Task: estimate the HSE06-D3(BJ)//r²SCAN+rVV10 result for the etch step (*Ge)(*Si)(*SiH)SiH + HCl(g) → (*Ge)(*SiH)SiHCl + *SiH (HCl breaking the Si-Si back bond; Ge in place of one of the site's Si neighbours) on Si(100)-(2×1) passivated with one H per dimer atom (two per dimer) (surface unit cell of 1.18 nm²) (remark: not checked against measurements).
Answer: E$_{ads}$ before reaction (negative = bound) -0.22 eV

Task: estimate the HSE06-D3(BJ)//r²SCAN+rVV10 result for the etch step (*O)3Si(CH3) + H2O(g) → (*O)3Si(OH) + CH4(g) (H2O replacing CH3) on a-SiO$_2$ with 4.1 Si-CH$_3$ groups/nm² (Si site, reactant r(Si-O) = 1.61, 1.64, 1.66 Å and r(Si-C) = 1.84 Å, rupture of the 1.84 Å bond, A$_{cell}$ = 1.45 nm²) (remark: not checked against measurements; one patch of a glass that a learned potential made; one site of one small amorphous model).
Answer: adsorption energy E$_{ads}$ before reaction (negative = exothermic) -0.37 eV